Calculated properties

Task: estimate the rVV10 result for Bi3InSb2Te9 in Cm.
Answer: volume 34.9 Å^3/atom

Task: estimate the hybrid DFT (HSE06) result for SrLaF5 in P4/mmm.
Answer: volume 14.6 Å^3/atom

Task: estimate the DFT (PBEsol) result for Au4Ag3CdIn in Cm.
Answer: volume 17.5 Å^3/atom

Task: estimate the optB86b-vdW result for Pt<sub>4</sub>Cu in #87.
Answer: volume 14.7 Å^3/atom